Calculated properties

| compound | system | method | remark | overall ΔE per removed atom [eV] |
|---|---|---|---|---|
| fluorinated m-ZrO2(-111), F areal density 18.0 × 10¹⁴ cm⁻² | reaction Zr* + 4 F* + 3 SiCl4(g) → Zr vacancy + ZrFCl3(g) + 3 SiFCl3(g) at a top Zr atom (originally bonded to 6 F; already out on the surface, 6.4 Å from its lattice site), in a rebuilt form of the surface, 1.33 nm² cell | HSE06-D3(BJ)//r2SCAN+rVV10 | r2SCAN+rVV10 missed its lab check on which materials etch; the surface has many rebuilt forms, and lower ones may exist; the surface is metastable, as it has a lower form | 1.59 |